Simulation summary

| compound | symmetry | system | functional | remark | result |
|---|---|---|---|---|---|
| Cs2ThBr6 | #225 | - | HSE | - | calculated direct gap E_g^dir 5.25 eV |
| K2PtP2 | Cmcm | - | r2SCAN+rVV10 | - | static relative permittivity 12.2 |
| NbMoSeS2 | #11 | compare: mixture | RPBE against the same mixture | - | E_RPBE(compound) − E_RPBE(competing-phase mixture) 79 meV per atom |
| Sc4AgC2I | #187 | - | GGA-PBEsol | - | mean atomic volume 17.4 Å^3/atom |
| K2AgNbO4 | Amm2 | - | HSE | - | calculated direct gap E_g^dir 3.70 eV |
| ScSbO4 | #65 | temperature: 300 | Boltzmann equation in r2SCAN | - | average lattice thermal conductivity at room temperature (r2SCAN) 34.3 W m-1 K-1 |
| CsRbBr5Cl | #160 | - | r2SCAN+rVV10 | - | magnetic moment per atom 0.00 μB per atom |
| Ca(N3)2 | #12 | - | r²SCAN | - | mean atomic volume 13.8 Å^3/atom |
| Th2O2Te3 | #99 | - | GGA-PBEsol | - | magnetic moment per atom 0.00 μB per atom |
| RbCu2I3 | #63 | - | HSE | - | calculated direct gap E_g^dir 3.60 eV |
| Y3C4Cl2 | C2/m | - | r2SCAN+rVV10 | - | calculated density 4.01 g/cc; energy relative to the most stable decomposition products 51 meV per atom; cohesive energy E_c 6.30 eV atom⁻¹; density of states at the Fermi level 0.23 per eV per atom |
| NaBeF3 | P212121 | - | r2SCAN+rVV10 | - | magnetic moment per atom 0.00 μB per atom |
| LiTc2B2 | #127 | - | GGA-PBEsol | - | logarithmic average phonon frequency ω_log 36.2 meV; electron–phonon coupling constant times mean square phonon energy 592 meV² |
| CsP4O6Cl | #191 | - | r2SCAN+rVV10 | - | mean atomic volume 16.5 Å^3/atom |
| Ni3Si7P10 | #5 | - | r²SCAN | - | formation energy -0.29 eV atom⁻¹ |
| In2(CN2)3 | #12 | - | r²SCAN | - | formation energy -0.02 eV atom⁻¹ |
| CaMgCd4 | F-43m | - | r²SCAN | - | calculated density 6.03 g/cc; energy relative to the most stable decomposition products 58 meV per atom; cohesive energy E_c 1.54 eV atom⁻¹; density of states at the Fermi level 0.32 per eV per atom |
| ScHTeS | #36 | - | HSE06 with spin-orbit coupling | - | overall proportion of VBM spin polarization along one axis from HSE06 100 %; valley splitting Δ_v of the valence band edge at the HSE06 level 0.000 meV |
| K3Be2F7 | #15 | spin polarization neglected | r2SCAN+rVV10 | - | formation energy -3.35 eV atom⁻¹ |
| HfSeS | #156 | temperature: 600, doping: 21 | r2SCAN's bands with HSE06's correction to the gap (with spin-orbit coupling) | - | calculated CBM − VBM energy difference with spin-orbit interaction (negative for overlap) 1.30 eV |
| CdSb4Se7 | #164 | - | r2SCAN+D4 | - | calculated Kane energy E_P of the lowest direct interband transition 0.51 eV; calculated absorption onset relative to the band gap 0.45 eV |
| BaCu2GeS4 | #121 | - | r²SCAN | - | clamped-ion dielectric permittivity ε(∞) 6.94; lowest optical phonon frequency 43 cm-1; frequency of the highest optical mode at the Γ point (LO–TO splitting included) 413 cm-1; Cu vibrational wavenumber (in phase with its own images) 88 cm-1 |
| K2LaBrF4 | #123 | - | PBEsol, Reuss's bound at 300 K | - | B_R (300 K, PBEsol) 30 GPa |
| LiPtSn | #216 | - | r²SCAN | - | imaginary part of the interband dielectric function averaged over 800–2500 nm 23.8; volume-normalized absorption cross-section of a small spherical particle in water, averaged over λ = 700–1350 nm 2.6 μm² per μm³; volume-normalized absorption cross-section of a small spherical particle in water, averaged over λ = 400–700 nm 35.5 μm² per μm³ |
| NaTl2ScF6 | #225 | - | r2SCAN+rVV10 | - | formation energy -3.14 eV atom⁻¹ |
| Ba8HfSn7O24 | I4/mmm | - | r²SCAN | - | electron effective mass m* 0.26 m_e |
| LiAgNb2O6 | Cc | - | r2SCAN+rVV10 | - | magnetic moment per atom 0.00 μB per atom |
| MgBeGeSe4 | I-4 | temperature: 300, carriers: holes, doping: 19 | derived from HSE06 and from r2SCAN's bands with HSE06's correction to the gap (with spin-orbit coupling) | - | calculated band-gap energy (incl. SOC) 2.55 eV |
| Bi3SICl2 | C2/m | - | r2SCAN+rVV10 | or more | maximum eigenvalue of the hole effective-mass tensor 50 m_e |
| Rb2SnS3 | #15 | - | a learned potential, harmonic, on a structure that the potential relaxed and DFT didn't | - | wavenumber of the lowest-lying q = 0 optical phonon computed with an ML potential (negative for an unstable mode) 48 cm-1; highest zone-centre mode wavenumber from an ML force field neglecting LO/TO splitting 396 cm-1; lowest phonon frequency at cell-doubling wavevectors from a machine-learning potential (negative if imaginary) -23 cm-1; frequency of the most unstable phonon mode with a machine-learned interatomic potential (negative, or 0 if all modes are stable) -23 cm-1; highest phonon frequency from a machine-learned interatomic potential 409 cm-1 |
| SrCaTi2O6 | #40 | - | G0W0 with spin-orbit coupling | - | calculated E_g 3.92 eV |
| PbBi2S4 | R-3m | - | r²SCAN | - | highest zone-centre vibrational wavenumber excluding the longitudinal-optical (LO) shift 256 cm-1 |